Simulation summary

| compound | case | method | remark | ¹⁷O quadrupole coupling constant (C_Q) [MHz] |
|---|---|---|---|---|
| low-density a-InGaZnO₄ model with ρ = 5.24 g·cm⁻³ | O atom (bonded to 1 In and 2 Ga at 1.86 to 2.25 Å), sample 6, generated by quenching, no defect introduced | r²SCAN with semicore states | such values missed their lab check; a learned potential made the glass | 5.73 |